Computed values

Compound; Symmetry; Theory; Bulk modulus K [GPa]
ordered HgSi0.5Ge0.5S; Pc; PET-OMAD-S (machine-learned potential); 25
TiWHf2O8; Imm2; PBEsol; 229